First-principles data

## tetragonal Ba1 O6 Pd1 Si2 in I4/mmm, No. 139
r²SCAN+rVV10 results
density ρ: 4.67 g/cm³
atomisation energy per atom: 6.01 eV/atom

## RbTl2AlF6 in Immm
DFT (r2SCAN) results
density ρ: 5.86 g/cm³
atomisation energy per atom: 4.33 eV/atom